formula; symmetry; case; theory; remark; result
orthorhombic Ti₂NbN₃(001); #71; 13.6 Å thick layer; GGA-PBEsol; -; average DOS within approximately ±0.2 eV of the Fermi level 0.420 states/eV per atom
W2MoCrN4; Cm; (010) surface, 7.1 Å film; GGA-PBE; -; "average DOS within approximately ±0.2 eV of the Fermi level 0.567 states/eV per atom; spin polarisation in the vicinity of the Fermi level -1.41 %; max. atomic spin moment ms 1.600 μB"
rhombohedral Li₂Si; #166; -; DFT-LDA; -; average DOS within approximately ±0.2 eV of the Fermi level 0.181 states/eV per atom
ordered Ga₀.₅Al₀.₅N; -; (110)-oriented slab, thickness ≈ 8 Å, indexed as {100} in the underlying cubic cell, Y substituted for the outermost Al; r2SCAN meta-GGA; doubtful; average DOS within approximately ±0.2 eV of the Fermi level 0.087 states/eV per atom
In; Im-3m; -; GGA-PBEsol; -; "average DOS within approximately ±0.2 eV of the Fermi level 0.452 states/eV per atom; mean magnitude of the group velocity on the Fermi surface 15.26 10⁵ m/s"
AuSn₄; -; (001)-oriented slab, approximately 10 Å thick, with Sb on the outermost Sn sites; optB88-vdW; doubtful; average DOS within approximately ±0.2 eV of the Fermi level 0.339 states/eV per atom
SrAlSi; P-6m2; -; r2SCAN meta-GGA; -; "average DOS within approximately ±0.2 eV of the Fermi level 0.387 states/eV per atom; mean magnitude of the group velocity on the Fermi surface 6.009 10⁵ m/s"
tetragonal Cu₄Zn(110); #87; 12.3 Å thick layer; RPBE; -; average DOS within approximately ±0.2 eV of the Fermi level 0.316 states/eV per atom
cubic LiBeIrCu; #216; -; r2SCAN meta-GGA; doubtful; average DOS within approximately ±0.2 eV of the Fermi level 0.209 states/eV per atom
2H-NbS₂; -; isolated sheet, 2-layer-thick film; PBE+D3(BJ); -; average DOS within approximately ±0.2 eV of the Fermi level 0.853 states/eV per atom
monoclinic CoNiSi₄(001); #12; 12.9 Å thick layer; DFT-LDA; -; average DOS within approximately ±0.2 eV of the Fermi level 0.367 states/eV per atom
tetragonal NbCo₂Al(110); #123; 5.9 Å thick layer; r2SCAN meta-GGA; -; average DOS within approximately ±0.2 eV of the Fermi level 0.781 states/eV per atom
Bi2Se; P-3m1; (10-10) surface, 3.6 Å film; GGA-PBEsol; doubtful; average DOS within approximately ±0.2 eV of the Fermi level 0.242 states/eV per atom
orthorhombic ordered TaAs₀.₅P₀.₅(010); #44; 10.2 Å thick layer; GGA-PBEsol; -; average DOS within approximately ±0.2 eV of the Fermi level 0.521 states/eV per atom
silver subfluoride (Ag2F); P-3m1; (10-10) surface, 7.6 Å film; r2SCAN+D3(BJ); -; average DOS within approximately ±0.2 eV of the Fermi level 0.143 states/eV per atom
anti-CdI2-type Ag₂O; -; -; r2SCAN meta-GGA; -; "average DOS within approximately ±0.2 eV of the Fermi level 0.593 states/eV per atom; mean magnitude of the group velocity on the Fermi surface 3.823 10⁵ m/s"
ZrCuSiP; P4/nmm; (100) surface, 5.3 Å film; GGA-PBEsol; -; average DOS within approximately ±0.2 eV of the Fermi level 0.689 states/eV per atom
cubic Pd(001); #225; 5.9 Å thick layer; GGA-PBEsol; -; average DOS within approximately ±0.2 eV of the Fermi level 2.249 states/eV per atom
rocksalt ScN(110); -; 7.9 Å thick layer; RPBE; -; average DOS within approximately ±0.2 eV of the Fermi level 0.116 states/eV per atom
MoIr; P-6m2; -; GGA-PBEsol; -; "average DOS within approximately ±0.2 eV of the Fermi level 0.763 states/eV per atom; mean magnitude of the group velocity on the Fermi surface 5.845 10⁵ m/s"
orthorhombic Nb₃V₂N₅(010); #38; 21.4 Å thick layer; GGA-PBE; -; average DOS within approximately ±0.2 eV of the Fermi level 0.304 states/eV per atom
orthorhombic Cu₂Zn; #63; -; GGA-PBEsol; -; average DOS within approximately ±0.2 eV of the Fermi level 0.259 states/eV per atom
monoclinic BaSb₂(010); #12; 7.7 Å thick layer; GGA-PBE; -; average DOS within approximately ±0.2 eV of the Fermi level 0.574 states/eV per atom
CoNi₃Si₄; -; (100)-oriented slab, ~8 Å thick, indexed on the ordered crystal's axes, outermost Si replaced by Al; PW91; -; average DOS within approximately ±0.2 eV of the Fermi level 0.648 states/eV per atom